With PBE0-D3(BJ)//ωB97X-D3(BJ), we obtain for the reaction SiHCl₂I(g) + e⁻ → SiCl₂I⁺(g) + H⁻(g) + e⁻ (remark: not checked against measurements) a 0 K thermochemical limit for the reaction of 10.65 eV.
Calculations on dissociative electron attachment to gas-phase CoOF₂ yielding F⁻ and CoOF with ωB97M-V//ωB97X-D3(BJ) (remark: not checked against measurements) yield a 0 K thermochemical limit for the reaction of -0.79 eV.
Calculations on the gas-phase ion-pair formation e⁻ + ZnMe(CH2Ph) → Zn(CH2Ph)⁺ + CH3⁻ + e⁻ with B2GP-PLYP-D3(BJ)//ωB97X-D3(BJ) (remark: not checked against measurements) yield a 0 K thermochemical limit for the reaction of 9.66 eV.
With B2GP-PLYP-D3(BJ)//ωB97X-D3(BJ), we obtain for dissociative electron ionisation of an isolated MoOF₄ molecule into MoF₄⁺, atomic oxygen and 2 outgoing electrons (remark: not checked against measurements) a 0 K thermochemical limit for the reaction of 15.59 eV.
Calculations on dissociative electron attachment to gas-phase MoO₂(OH)₂ yielding O⁻ and MoO(OH)₂ with ωB97M-V//ωB97X-D3(BJ) (remark: not checked against measurements; unsure, as CCSD(T) disagrees; a ground state's spin is unsure) yield a 0 K thermochemical limit for the reaction of 4.81 eV.
Calculations on the gas-phase dissociative ionization e⁻ + SnMe(OH)2 → Sn(OH)2 + CH3⁺ + 2 e⁻ with r2SCAN-D4//ωB97X-D3(BJ) (remark: not checked against measurements) yield a 0 K thermochemical limit for the reaction of 10.90 eV.
Calculations on the gas-phase dissociative electron attachment e⁻ + Zn(OMe) → Zn + OCH3⁻ with CCSD(T)//ωB97X-D3(BJ) (remark: not checked against measurements) yield a 0 K thermochemical limit for the reaction of -0.29 eV.
Calculations on dissociative electron ionisation of an isolated PtCl(CO) molecule into Pt(CO)⁺, atomic chlorine and 2 outgoing electrons with CCSD(T)//ωB97X-D3(BJ) (remark: not checked against measurements) yield a 0 K thermochemical limit for the reaction of 12.27 eV.
Calculations on the gas-phase dissociative electron attachment e⁻ + Rh(CO)(PMe3) → Rh(PMe3)⁻ + CO with B2GP-PLYP-D3(BJ)//ωB97X-D3(BJ) (remark: not checked against measurements) yield a 0 K thermochemical limit for the reaction of 1.28 eV.
With PBE0-D3(BJ)//ωB97X-D3(BJ), we obtain for the gas-phase dissociative ionization e⁻ + Mg(SiH3)Cl → Mg(SiH3)⁺ + Cl + 2 e⁻ (remark: not checked against measurements) a 0 K thermochemical limit for the reaction of 11.27 eV.
With PBE0-D3(BJ)//ωB97X-D3(BJ), we obtain for the gas-phase dissociative ionization e⁻ + MnH(CO)2 → MnH(CO)⁺ + CO + 2 e⁻ (remark: not checked against measurements; a ground state's spin is unsure) a 0 K thermochemical limit for the reaction of 7.64 eV.
Calculations on the gas-phase ion-pair formation e⁻ + SiClI3 → SiClI2⁺ + I⁻ + e⁻ with ωB97M-V//ωB97X-D3(BJ) (remark: not checked against measurements) yield a 0 K thermochemical limit for the reaction of 7.30 eV.
With ωB97M-V//ωB97X-D3(BJ), we obtain for the gas-phase ion-pair formation e⁻ + TiCl(NMe2)2 → TiCl(NMe2)⁺ + NMe2⁻ + e⁻ (remark: not checked against measurements) a 0 K thermochemical limit for the reaction of 9.69 eV.
With B2GP-PLYP-D3(BJ)//ωB97X-D3(BJ), we obtain for dissociative electron ionisation of an isolated Zr(OH)₃ molecule into Zr(OH)₂⁺, neutral OH and 2 outgoing electrons (remark: not checked against measurements) a 0 K thermochemical limit for the reaction of 11.87 eV.
With PBE0-D3(BJ)//ωB97X-D3(BJ), we obtain for the gas-phase dissociative ionization e⁻ + BCl2(dmae) → BCl(dmae) + Cl⁺ + 2 e⁻ (dmae: 2-dimethylaminoethoxo) (remark: not checked against measurements) a 0 K thermochemical limit for the reaction of 18.01 eV.
Calculations on the gas-phase dissociative ionization e⁻ + Zn(SiMe3) → Zn + SiMe3⁺ + 2 e⁻ with CCSD(T)//ωB97X-D3(BJ) (remark: not checked against measurements) yield a 0 K thermochemical limit for the reaction of 6.89 eV.